According to HSE06 hybrid DFT, the (010) surface of In2Al2PSb3 (space group Cm) (10.9 Å film) has an electron affinity of 4.00 eV.
At the r2SCAN meta-GGA level, the (001) facet of SrSnF6 (space group Fm-3m) (17.5 Å thick film) shows a surface energy of 0.30 J/m².
At the Stillinger-Weber (force field) level, Cd5SSeTe3 (space group R3m) shows an elastic constant C44 of 22.47 GPa, a Poisson's ratio (Hill average) of 0.282, a longitudinal speed of sound in a polycrystal of 3.740 km/s, a transverse speed of sound in a polycrystal of 2.059 km/s and an elastic Debye temperature of 218.2 K.
When ZnO (P63mc) is measured, the electron affinity is 4.5 eV. According to r2SCAN meta-GGA, the (100) facet of zinc oxide (space group Pnma) (14.2 Å thick film) has an electron affinity of 4.65 eV.